zincite (zinc oxide), defect pair of substitutional sodium on the zinc site and substitutional copper on the zinc site, charge -1, spin 1/2, about Cs symmetry, nucleus: Zn with 4 O at 1.92 to 1.98 Å, 3.2 Å from the atom with the most spin, mean of 2 alike
functional: HSE
CQ(⁶⁷Zn): -9.31 MHz
quadrupolar asymmetry parameter ηQ: 0.34
integrated spin magnetization in the atom's Voronoi volume: 0.001 electrons
s contribution to the site's PAW-sphere spin magnetisation: -0.001 electrons
atomic d spin population ρd (PAW sphere): 0.002 electrons